First-principles data

formula & symmetry & experiment & method & density [g/cm³] & mean distance to the nearest neighbour [Å] & lattice constant a [Å] & lattice constant c [Å] & mean distance from the In site to its 6 nearest neighbours [Å] \\
\hline
diindium trioxide & R-3, No. 148 & In2O3 (Ia-3): density = 7.2 g/cm³ & DFT-PBEsol & 6.837 & 2.124 & 5.549 & 15.17 & 2.202 \\